Computed values

Formula  Symmetry  Method  Result
Zr6Sn2O  No. 128  DFT-r2SCAN  Sn-site Vzz -7.12 ×10²¹ V/m²; EFG asymmetry parameter η at the Sn site 0.88; O-site Vzz 1.76 ×10²¹ V/m²; EFG asymmetry parameter η at the O site 0.00; magnitude of CQ(O) 1.09 MHz; highest O NQR frequency 0.328 MHz
ScZn3  No. 63  DFT-r2SCAN  Sc-site Vzz 0.98 ×10²¹ V/m²; EFG asymmetry parameter η at the Sc site 0.19; magnitude of CQ(Sc) 5.20 MHz; highest Sc NQR frequency 1.11 MHz